Q: What does r²SCAN give for the (101) face of Ca2Rh (I4/mcm) (9.2 Å thin film)?
A: The surface formation energy is 0.74 J/m2.

Q: What does r²SCAN give for Cr3FeCo4 (Fmm2) (remark: doubtful: it includes the strain energy of another functional's geometry)?
A: The ΔE_mix vs. Pmma CrCo and Pmma FeCo is 43.35 meV per atom.